Computed values

At the r2SCAN meta-GGA level, intermetallic VRhIrZn [No. 216] shows a magnetic moment at the V site of 0.64 μB, a magnetic moment at the Rh site of 0.31 μB and a magnetic moment at the Ir site of 0.08 μB.

According to r2SCAN+U, Sr3Cr2O8 [C2] has a magnetic moment at the Cr site of 0.77 μB.

At the r2SCAN meta-GGA level, intermetallic CrMnFe2 [No. 99] shows a magnetic moment at the Cr site of -2.64 μB and a magnetic moment at the Mn site of 3.14 μB.

At the r2SCAN meta-GGA level, intermetallic V5Mn6Ga [No. 71] shows a magnetic moment at the Ga site of -0.08 μB.

At the r2SCAN+U level, Li2CaNpCl8 (lithium calcium neptunium chloride) [No. 2] shows a magnetic moment at the Np site of 2.86 μB.

At the r2SCAN meta-GGA level, Sr3GdRhO6 [R-3c] shows a magnetic moment at the Gd site of 6.85 μB.

According to r2SCAN meta-GGA, Ba2SrSbO6 [R-3] has a magnetic moment at the O site of 0.16 μB.

At the r2SCAN+U level, PbMn(SeO4)2 [No. 155] shows a magnetic moment at the Mn site of 4.31 μB.

At the r2SCAN meta-GGA level, Ti3Co2Ir [P-3m1] shows a magnetic moment at the Ir site of 0.14 μB.

At the r2SCAN meta-GGA level, intermetallic Hf3Co2Cu [No. 65] shows a magnetic moment at the Co site of 1.46 μB and a magnetic moment at the Cu site of -0.09 μB.

At the r2SCAN meta-GGA level, Ba2Ag5AmS6 (barium silver americium sulfide) [No. 12] shows a magnetic moment at the Am site of 5.89 μB.

According to r2SCAN meta-GGA, Sc12Co6Te (scandium cobalt telluride) [No. 204] has a magnetic moment at the Sc site of -0.08 μB and a magnetic moment at the Co site of 0.55 μB.

At the r2SCAN meta-GGA level, Rb3Zn2F9 (rubidium zinc fluoride) [No. 167] shows a magnetic moment at the Zn site of 0.25 μB.

According to r2SCAN+rVV10, Tl4CePu3S8 (thallium cerium plutonium sulfide) [No. 166] has a magnetic moment at the Ce site of 0.98 μB and a magnetic moment at the Pu site of 4.74 μB.

According to r2SCAN meta-GGA, intermetallic Ni14RhZn [No. 38] has a magnetic moment at the Rh site of 0.55 μB and a magnetic moment at the Zn site of -0.04 μB.

According to r2SCAN meta-GGA, intermetallic GdPd [No. 63] has a magnetic moment at the Gd site of 7.13 μB.